Computed values

Cr2PdS6 (P-31m, #162) (at a pressure of 2 GPa) was studied in MACE-MPA-0 (machine-learned potential) (remark: doubtful: it relaxed to a cell whose proportions differ from the given one's by over 8%), where its volume equals 18 Å^3/atom.
Within rev-vdW-DF2, PtS6TiV (Cm, #8) is found to have a volume of 18 Å^3/atom.
D019 Ti3Sn (P63/mmc) was studied in DFT (PBEsol), where its volume equals 17 Å^3/atom.
Within PET-OMat-S (machine-learned potential), U2CoPtSn (Pmc21) (remark: doubtful: it relaxed to a cell whose proportions differ from the given one's by over 8%) is found to have a volume of 20 Å^3/atom.